Calculated properties

Crystal  Symmetry  Case  Functional  Energy relative to the unstrained structure [meV per atom]  Uniaxial stress (+ tensile, − compressive) [GPa]
SC16 gallium arsenide  No. 205  uniaxially strained by +2% along [001]  r2SCAN50  4.049  3.054